Calculated properties

Calculations on single Au atom on suspended pristine single-layer 1H-MoS2, 2% biaxial tension applied (at its adsorption site) with r2SCAN+rVV10 yield a Bader charge of Au of -0.05 e, a Hirshfeld moment of Au of 0.63 μB, a net spin moment of 1 μB and a shortest Au-S distance of 2.30 Å.
With PBE0-D3(BJ)//ωB97X-D3(BJ), we obtain for the gas-phase dissociation YCp2 → YCp + Cp (remark: not checked against measurements; a ground state's spin is unsure) a bond dissociation energy at 0 K of 4.28 eV.